DFT results

DD-r²SCAN run on monoclinic HfO₂, H at an interstitial site, in its lowest form at each charge (remark: not checked against measurements) finished: lowest principal value of the elastic dipole tensor for q = -1, E_F = E_VBM (positive = expansive) = -1.7 eV, middle eigenvalue of the elastic dipole tensor, charge state -1, E_F at the valence band maximum (positive for lattice expansion) = 3.6 eV, highest principal component of the elastic dipole tensor, P_max (charge state -1, Fermi level at the valence band maximum, positive for expansion of the host) = 9.7 eV
HSE06 hybrid DFT run on 2H-AlN, substitutional B on the Al site next to substitutional O on the N site, in its lowest form at each charge (remark: not checked against measurements) finished: lowest principal value of the elastic dipole tensor for q = +1, E_F = E_VBM (positive = expansive) = -17.3 eV, middle eigenvalue of the elastic dipole tensor, charge state +1, E_F at the valence band maximum (positive for lattice expansion) = -11.0 eV, highest principal component of the elastic dipole tensor, P_max (charge state +1, Fermi level at the valence band maximum, positive for expansion of the host) = -1.0 eV
r2SCAN meta-GGA run on c-Si, Tc substitutional, in its lowest form at each charge finished: algebraically smallest eigenvalue of P_ij, the elastic dipole tensor, in the 0 charge state (positive if the crystal expands) = 0.2 eV, intermediate principal elastic dipole component, charge 0 (sign convention: positive = expansive) = 0.2 eV, largest eigenvalue of the defect force-dipole tensor at charge 0 (positive when the defect expands the lattice) = 1.5 eV
DD-r²SCAN run on 4H-SiC, substitutional P on the Si site next to O at an interstitial site, in its lowest form at each charge (remark: not checked against measurements) finished: lowest principal value of the elastic dipole tensor for q = -1, E_F = E_VBM (positive = expansive) = 7.4 eV, middle eigenvalue of the elastic dipole tensor, charge state -1, E_F at the valence band maximum (positive for lattice expansion) = 9.9 eV, highest principal component of the elastic dipole tensor, P_max (charge state -1, Fermi level at the valence band maximum, positive for expansion of the host) = 14.2 eV
HSE06 hybrid DFT run on α-Al2O3 [R-3c], Rh on Al's site, in its lowest form at each charge (remark: the supercell may bias an open shell's anisotropy; not checked against measurements) finished: lowest principal value of the elastic dipole tensor for q = -1, E_F = E_VBM (positive = expansive) = 8.6 eV, middle eigenvalue of the elastic dipole tensor, charge state -1, E_F at the valence band maximum (positive for lattice expansion) = 16.0 eV, highest principal component of the elastic dipole tensor, P_max (charge state -1, Fermi level at the valence band maximum, positive for expansion of the host) = 21.3 eV
r2SCAN meta-GGA run on monoclinic ZrO₂ [P2₁/c], In at an interstitial site, in the lowest form on its migration path (remark: a rival form or path lies close; not checked against measurements) finished: lowest principal value of the elastic dipole tensor for q = +3, E_F = E_VBM (positive = expansive) = 5.1 eV, middle eigenvalue of the elastic dipole tensor, charge state +3, E_F at the valence band maximum (positive for lattice expansion) = 20.1 eV, highest principal component of the elastic dipole tensor, P_max (charge state +3, Fermi level at the valence band maximum, positive for expansion of the host) = 27.6 eV
r2SCAN meta-GGA run on alpha-GaN, substitutional O on the N site next to a N interstitial, in its lowest form at each charge (remark: not checked against measurements) finished: algebraically smallest eigenvalue of P_ij, the elastic dipole tensor, in the 0 charge state (positive if the crystal expands) = 6.9 eV, intermediate principal elastic dipole component, charge 0 (sign convention: positive = expansive) = 12.4 eV, largest eigenvalue of the defect force-dipole tensor at charge 0 (positive when the defect expands the lattice) = 19.3 eV
DD-r²SCAN run on beta-Ga₂O₃, substitutional F on the O site next to a vacant Ga site, in its lowest form at each charge (remark: the supercell may bias an open shell's anisotropy; not checked against measurements) finished: algebraically smallest eigenvalue of P_ij, the elastic dipole tensor, in the 0 charge state (positive if the crystal expands) = -8.9 eV, intermediate principal elastic dipole component, charge 0 (sign convention: positive = expansive) = 0.2 eV, largest eigenvalue of the defect force-dipole tensor at charge 0 (positive when the defect expands the lattice) = 3.2 eV
DD-r²SCAN run on α-quartz SiO2 [P3221], F on O's site next to a vacancy of Si, in its lowest form at each charge (remark: depends on the cell's size; not checked against measurements) finished: lowest principal value of the elastic dipole tensor for q = -1, E_F = E_VBM (positive = expansive) = -15.8 eV, middle eigenvalue of the elastic dipole tensor, charge state -1, E_F at the valence band maximum (positive for lattice expansion) = 4.8 eV, highest principal component of the elastic dipole tensor, P_max (charge state -1, Fermi level at the valence band maximum, positive for expansion of the host) = 7.5 eV